An I atom (in H2ISi; bonded to Si, and to Zn of the surface) of reacted SiH2I2 (split into H2ISi (on O and Zn) and I (on Zn)) on unfunctionalized (10-10) face of ZnO in the wurtzite structure (θ = 0.75 nm⁻²) was studied in r2SCAN+rVV10 (remark: other products may be lower), where its r(I-Si) equals 2.59 Å, its bond length between adsorbate I and surface Zn equals 2.71 Å and its height above the topmost non-hydrogen atom of the adsorbate-free surface equals 2.3 Å.